{"formula": "HfZrC2", "sg": "R-3m", "xc": "r2SCAN", "volume [Å³/atom]": 12.8}
{"formula": "AgHf2", "sg": "I4/mmm, no. 139", "case": "+3% equibiaxial strain in (001), other strain components zero", "xc": "CHGNet 0.3.0 (machine-learned potential)", "remark": "doubtful: it relaxed to a cell whose proportions differ from the given one's by over 8%", "energy relative to the unstrained cell [meV/atom]": 24.77, "mean in-plane stress, positive in tension [GPa]": 5.862}